First-principles data

At the HSE06 on r2SCAN geometries level, an O atom (bonded to 1 Ga and 2 Zn; 3.97 Å from the defect) at interstitial H (charge +1; as a hydroxyl; nearest metals Ga at 2.4 Å, Zn at 2.6 Å, Zn at 2.8 Å, Ga at 2.8 Å and In at 3.0 Å) in amorphous In-Ga-Zn oxide (In:Ga:Zn = 1:1:2) (remark: such values missed their lab check; a learned potential made the glass) shows a quadrupole coupling C_Q of ¹⁷O of 4.25 MHz.
According to r2SCAN with semicore states, an O atom (bonded to 3 Ga and 1 Zn at 1.85 to 2.18 Å) in amorphous InGaZnO4 (cooled at 3 K/ps) (defect-free, quenched sample 8) (remark: such values missed their lab check; a learned potential made the glass) has a quadrupole coupling C_Q of ¹⁷O of -2.41 MHz.
According to LAK on r2SCAN geometries, an O atom (bonded to 2 Ga and 2 Zn; 2.77 Å from the defect) at an O vacancy holding one H (charge -1; as H on metal; the missing O was bonded to 1 In and 2 Ga; nearest metals Ga at 1.8 Å, Ga at 2.0 Å, Ga at 2.8 Å, In at 3.0 Å and Zn at 3.3 Å) in amorphous oxide with a metal composition of In:Ga:Zn = 1:3:2 (remark: such values missed their lab check; a learned potential made the glass; metals trap two of the electrons, and in HSE06 such forms are almost never as stable as charge +1; includes a lasting rearrangement of the glass) has a quadrupole coupling C_Q of ¹⁷O of 3.37 MHz.
At the LAK on r2SCAN geometries level, an O atom (bonded to 2 In and 1 Zn at 1.93 to 2.07 Å) in amorphous oxide with a metal composition of In:Ga:Zn = 4:2:3 (pristine, quenched model 5) (remark: such values missed their lab check; a learned potential made the glass; the sign means little, as η is near 1) shows a quadrupole coupling C_Q of ¹⁷O of 3.25 MHz.
At the LAK on r2SCAN geometries level, an O atom (bonded to 4 In; 2.54 Å from the defect) at an O vacancy (charge +2; the missing O was bonded to 3 In and 1 Zn; nearest metals In at 2.1 Å, In at 2.2 Å, Zn at 2.3 Å, In at 2.7 Å and Zn at 3.2 Å) in amorphous In-Zn oxide (In:Zn = 2:1) (remark: such values missed their lab check; a learned potential made the glass; includes a lasting rearrangement of the glass) shows a quadrupole coupling C_Q of ¹⁷O of -2.31 MHz.
According to DFT-r2SCAN, an O atom (bonded to 3 In and 1 Ga; 3.26 Å from the defect) at interstitial H (charge +1; as a hydroxyl; nearest metals In at 2.5 Å, In at 2.7 Å, In at 2.8 Å, Zn at 2.8 Å and In at 2.9 Å) in amorphous oxide with a metal composition of In:Ga:Zn = 2:1:2 (remark: such values missed their lab check; a learned potential made the glass; includes a lasting rearrangement of the glass) has a quadrupole coupling C_Q of ¹⁷O of 3.19 MHz and a field-gradient asymmetry η of 0.40.
At the r2SCAN with semicore states level, an O atom (bonded to 2 In, 1 Ga and 1 Zn at 1.91 to 2.24 Å) in amorphous oxide with a metal composition of In:Ga:Zn = 2:1:1 (pristine, quenched model 1) (remark: such values missed their lab check; a learned potential made the glass) shows a quadrupole coupling C_Q of ¹⁷O of 1.66 MHz.
According to LAK on r2SCAN geometries, an O atom (bonded to 3 In; 3.06 Å from the defect) at an O vacancy (charge +2; the missing O was bonded to 3 In; nearest metals In at 2.5 Å, In at 2.9 Å, In at 3.2 Å, In at 3.6 Å and In at 3.8 Å) in non-crystalline In2O3 (remark: such values missed their lab check; a learned potential made the glass; includes a lasting rearrangement of the glass) has a quadrupole coupling C_Q of ¹⁷O of -4.18 MHz.
According to LAK on r2SCAN geometries, an O atom (bonded to 4 Zn; 2.93 Å from the defect) at interstitial H (charge -1; as H on metal; nearest metals Zn at 1.7 Å, Zn at 1.8 Å, Zn at 2.2 Å, Zn at 2.7 Å and Zn at 2.9 Å) in amorphous oxide with a metal composition of In:Ga:Zn = 1:1:4 (remark: such values missed their lab check; a learned potential made the glass; usually not the lowest form at this charge) has a quadrupole coupling C_Q of ¹⁷O of 3.56 MHz.
According to r2SCAN with semicore states, an O atom (bonded to 1 Ga and 2 Zn at 1.84 to 1.95 Å) in amorphous oxide with a metal composition of In:Ga:Zn = 5:1:3 (pristine, quenched model 3) (remark: such values missed their lab check; a learned potential made the glass) has a quadrupole coupling C_Q of ¹⁷O of 4.30 MHz.
At the LAK on r2SCAN geometries level, an O atom (bonded to 3 In and 1 Zn at 1.98 to 2.31 Å) in amorphous oxide with a metal composition of In:Ga:Zn = 2:2:1 (pristine, quenched model 4) (remark: such values missed their lab check; a learned potential made the glass) shows a quadrupole coupling C_Q of ¹⁷O of 1.67 MHz.
According to LAK on r2SCAN geometries, an O atom (bonded to 4 In; to 3 In without the defect; 3.99 Å from the defect) at interstitial H (charge -1; as H on metal; nearest metals In at 1.8 Å, In at 1.9 Å, Ga at 2.8 Å, Ga at 3.2 Å and In at 3.5 Å) in amorphous In-Ga oxide (In:Ga = 3:1) (remark: such values missed their lab check; a learned potential made the glass; usually not the lowest form at this charge) has a quadrupole coupling C_Q of ¹⁷O of -2.65 MHz.